Ga2Zr3 (P4/mbm), (100)-oriented surface, 7.3 Å thick by DFT-PBEsol → surface energy 2.2 J/m2
InGaAl3As5 (Imm2), (100) surface, 6.1 Å film by PET-OMAD-S (machine-learned potential) → surface energy 0.7 J/m2
wurtzite InN (P63mc), (11-20) surface, 3.5 Å film by PBE+D4 (remark: doubtful: it includes the strain energy of another functional's geometry) → surface energy 1.4 J/m2
SnCu2Ag (Pmn21), (100)-oriented surface, 4.4 Å thick by DFT-r2SCAN (remark: doubtful: it includes the strain energy of another functional's geometry) → surface energy 0.8 J/m2
Pd2GeSi (Pmn21), (010)-oriented surface, 11.6 Å thick by PET-OMAD-S (machine-learned potential) → surface energy 1.4 J/m2
Hf3ZrO8 (Cmmm), (100)-oriented surface, 6.8 Å thick by DFT-PBEsol → surface energy 0.9 J/m2
PtPdGe2 (Pmc21), (010) surface, 18.4 Å film by BLYP (remark: doubtful: it includes the strain energy of another functional's geometry) → surface energy 1.0 J/m2
RuNi (P4/mmm), (101)-oriented surface, 12.7 Å thick by SevenNet-l3i5 (machine-learned potential) → surface energy 1.9 J/m2
NiPdGeSi (Pmn21), (100)-oriented surface, 8.4 Å thick by DFT-r2SCAN → surface energy 1.4 J/m2
rock-salt TaC (Fm-3m), (001)-oriented surface, 8.9 Å thick by MACE-MPA-0 (machine-learned potential) → surface energy 1.9 J/m2 [lab value: TaC (phase not stated): mean surface energy = 1.29 J/m² (1373 K)]
Mg3SSe2 (P3m1), (11-20)-oriented surface, 6.2 Å thick by DFT-r2SCAN → surface energy 0.6 J/m2
AlAgLi2 (F-43m), (110)-oriented surface, 8.8 Å thick by PBE+D4 (remark: doubtful: it includes the strain energy of another functional's geometry) → surface energy 1.1 J/m2
rutile-type CrO2, (100)-oriented surface, 8.8 Å thick by PET-OMat-S (machine-learned potential) → surface energy 1.2 J/m2
Zn2Al5 (C2/m), (001) surface, 8.3 Å film by rev-vdW-DF2 (remark: doubtful: it includes the strain energy of another functional's geometry) → surface energy 1.0 J/m2
ZnMgO2 (Pmc21), (010)-oriented surface, 5.6 Å thick by DFT-r2SCAN → surface energy 1.4 J/m2
Pb2SSe (R-3m), (11-20)-oriented surface, 4.3 Å thick by DFT-PBEsol (remark: doubtful: it includes the strain energy of another functional's geometry) → surface energy 0.3 J/m2
orthorhombic BaCl2 (Pnma), (010)-oriented surface, 7.0 Å thick by DFT-r2SCAN → surface energy 0.4 J/m2
AlNbO4 (Pnc2), (010) surface, 6.9 Å film by MACE-MPA-0+D3(BJ) (machine-learned potential) → surface energy 1.9 J/m2
Al2Ga3As4Sb (Imm2), (010)-oriented surface, 4.1 Å thick by PET-OMAD-S (machine-learned potential) → surface energy 0.6 J/m2
AlInAs2 (P3m1), (11-20)-oriented surface, 10.4 Å thick by MS2 (remark: doubtful: it includes the strain energy of another functional's geometry) → surface energy 0.6 J/m2
epsilon-Cu3Sb (Pmmn), (100)-oriented surface, 8.6 Å thick by DFT-PBE → surface energy 0.7 J/m2
ScGaAl2P4 (P4/mmm), (110) surface, 10.3 Å film by SevenNet-0 (machine-learned potential) → surface energy 0.5 J/m2
CoAgLaGe2 (I-4m2), (100)-oriented surface, 4.2 Å thick by MACE-MPA-0 (machine-learned potential) → surface energy 0.9 J/m2
Ga4P2AsSb (Cm), (010) surface, 4.0 Å film by DFT (LDA) (remark: doubtful: it includes the strain energy of another functional's geometry) → surface energy 0.6 J/m2